Crystal, System, Functional, Result
gaseous [WMe5]2, -, PBE0-D3(BJ), "dipole moment μ 2.43 D; highest occupied molecular orbital eigenvalue, ε_HOMO -5.84 eV; calculated HOMO-LUMO energy gap 3.62 eV; zero point energy 959.5 kJ/mol; S° at T = 298 K 621 J/(mol K); harmonic IR peak position of the most intense band 497 cm-1"
isolated neutral Mn–Se atom pair, "sign convention: + for a positive Se end, state: lowest found", scalar-relativistic r2SCAN, μ at 2 Å separation -4.65 D
isolated neutral Ar–In atom pair, "sign convention: + for a positive In end, state: lowest found", scalar-relativistic r2SCAN, μ at 0.6 Å separation -3.22 D; μ at 0.7 Å separation -0.94 D; μ at 0.8 Å separation -0.86 D; μ at 0.9 Å separation -1.50 D; μ at 1 Å separation -2.35 D; μ at 1.1 Å separation -3.20 D
gaseous IrO2F2, name: difluorodioxoiridium, ωB97M-V without VV10//ωB97X-D3(BJ), permanent dipole moment 1.15 D